DFT results

amorphous SiO2 with 4.1 OH per 100 Å² of surface, reaction [CHO2]* + Hf(NMe2)4 → NMe2* + [CHO2]Hf(NMe2)3 (Hf(NMe2)4 = tetrakis(dimethylamido)hafnium) at a full inhibitor layer of HCOOH (bound by HCOOH + OH* → CHO2* + H2O; 4.1 per nm²), less one molecule per cell,, in-plane cell area 1.45 nm² / rev-vdW-DF2//r2SCAN+rVV10 (remark: not checked against measurements; a higher saddle may lie on the way; one patch of a glass that a learned potential made; the slab has a lower form) / transition-state energy (relative to the separated reactants) 0.09 eV / activation barrier (from the adsorbed state) 0.93 eV